DFT results

crystal; symmetry; system; theory; remark; result
substitutional C on an O site near the amorphous HfO2/amorphous In3GaZn2O8 interface; -; 2.5 Å deep in a-In3GaZn2O8, measured from interface 1; HISS; "one site in one model; one charge is only metastable; the glass itself may hold the carrier; includes a wider rearrangement of the stack; its depth differs with its charge; the same calculation in HSE06 missed its lab check"; "+4/+3 CTL referenced to the VBM of amorphous In3GaZn2O8 3.79 eV; +2/-2 CTL referenced to the VBM of amorphous In3GaZn2O8 3.51 eV"
indium gallium oxide (amorphous, 1 In per 2 Ga); -; "O atom (bonded to 1 In and 3 Ga; 3.93 Å from the defect) at an O vacancy with one H 3.6 Å away (charge -1; as H on metal; the missing O was bonded to 1 In and 2 Ga; the metals nearest to the vacant site are In at 1.5 Å, Ga at 1.7 Å, In at 2.5 Å, Ga at 3.0 Å and Ga at 3.3 Å)"; HSE06 on r2SCAN geometries; "such values missed their lab check; a learned potential made the glass; metals trap two of the electrons, and in HSE06 such forms are almost never as stable as charge +1"; oxygen-17 quadrupolar coupling C_Q 2.77 MHz
NbB2; P6/mmm; Li migration by the vacancy mechanism, on Nb's site, paired with a vacancy of Nb; optB86b-vdW on r2SCAN geometries; not checked against measurements; vacancy–solute binding energy, positive for attraction 0.01 eV
cubic Mo; Im-3m; interstitial hydrogen atom paired with a substitutional phosphorus atom on the molybdenum site, supercell of 108 sites, pair distance 3.63 Å, 1 shared host neighbour, H with 4 neighbouring Mo; r²SCAN; -; distance of the phosphorus atom from its nominal lattice position 0.03 angstrom
bare surface of amorphous InGaZnO4; -; band of the symmetric C-H stretch of CH3 bonded to Al (one mode per cell) at the reacting site after the step AlMe2* → AlMe* + Me* (earlier: AlMe3 monomer dissociates at its bond to Me), slab model with a cell area of 1.2 nm²; rev-vdW-DF2; "such values missed their lab check in r2SCAN+rVV10; one small patch, and a learned potential made the glass; the product may have lower forms"; harmonic frequency 2928 cm⁻¹
low-cristobalite SiO2(101) surface with 4.9 F per 100 Å²; -; "etch step (*O)SiF3 + HF(g) + NH3(g) → *OH + NH3(g) + SiF4(g) (HF breaking the last Si-O back bond, with NH3 as the proton's relay; once the site has reacted with 2 HF), lateral cell size: 1.63 nm²"; transition-state theory on r2SCAN+rVV10; "this method missed its lab check on barriers; a barrierless path may exist; a higher saddle may lie on the way; the products lie above the transition state; the saddle covers only a later part of the step"; "log10(k/s⁻¹) for barrier crossing from the start of the reaction path at 25 °C 5.7; log10(k/s⁻¹) for barrier crossing from the start of the reaction path at 250 °C 8.8; log10(k/s⁻¹) for barrier crossing from the start of the reaction path at 600 °C 10.5"
amorphous In-Ga-Zn oxide (In:Ga:Zn = 2:3:1); -; "O atom (bonded to 1 In and 2 Ga; 3.37 Å from the defect) at interstitial H (charge +1; as a hydroxyl; nearest metals Ga at 2.6 Å, Ga at 2.6 Å, In at 2.7 Å, Zn at 2.8 Å and Ga at 2.8 Å)"; r²SCAN; "not checked against measurements; a learned potential made the glass; includes a lasting rearrangement of the glass; without the cell's charged background, about 0.2 eV higher per unit of positive charge; with the core hole its sign may differ"; "ΔEB(O 1s, initial state) with respect to the pristine-film O average -0.64 eV; O 1s binding energy shift without final-state effects, relative to the same atom in the absence of the defect -0.03 eV"
hexagonal La2O3; P-3m1; (Y_La + O_i) complex, charge -1, spin 1/2, about Cs symmetry, nucleus: Y with 7 O at 2.17 to 3.03 Å, part of the defect, 2.17 Å from the atom with the most spin; PBEsol on HSE06 geometries; "this charge is never the stable one; the isotropic part lacks core polarization"; "⁸⁹Y isotropic hyperfine coupling constant 1.34 MHz; anisotropic ⁸⁹Y hyperfine parameter b (A∥ = a + 2b) -0.85 MHz"
orthorhombic HfO2; Pca21; (F_O + Ti_Hf) complex, charge -1, spin 1, on the O site with 3 Hf at a mean 2.10 Å, about C1 symmetry, nucleus: O with 3 Hf at 2.10 to 2.16 Å and 1 Ti at 2.19 Å, 2.19 Å from the atom with the most spin; DD-PBE0 on HSE06 geometries; the electron may be partly the host's own; "¹⁷O Fermi contact term 1.09 MHz; axial component of the ¹⁷O hyperfine tensor, (A∥ − A_iso)/2 -1.15 MHz; net spin within the atom's Voronoi cell 0.038 electrons"
the aqueous cleavage of the Ge-Si bond of Ge(OH)3-SiH3 (a cluster model of SiGe) by HF2⁻ with NH4⁺; -; 3 further explicit waters, etchant at 1 mol/L, its parts already together, associative path; LC-ωPBE-D3(BJ)/SMD//B3LYP-D4; "this method missed its lab check; ωB97M-V's barriers for Ge and SiGe are far above those from measured etch rates"; "maximum Gibbs energy rise from the reactants or any minimum to a later transition state at 25 °C 175.9 kJ mol⁻¹; log10 k (Eyring, per bond, k in s⁻¹, 25 °C, 1 M preassociated etchant) -18.0"
the reaction SiBrN(CH3)2* → N(CH3)2* + SiBr* on Si-terminated HfSi(210) (axes b < c < a); -; -; RPBE//rev-vdW-DF2; not checked against measurements; reaction energy with each species adsorbed separately 0.22 eV
C; Fd-3m; interstitial Mg, charge -2, no free-carrier scattering, 1e20 defects/cm³; HSE06 (partly with r2SCAN force constants) + T-matrix and Boltzmann transport; "the same calculation in r2SCAN missed its lab check on dopants that give free carriers; from a small supercell, whose images affect the defect strongly"; "κL (300 K, boundary MFP 20 nm) 53.8 W/(m·K); κL (300 K, boundary MFP 100 nm) 118 W/(m·K); κL (300 K, boundary MFP 1000 nm) 199 W/(m·K)"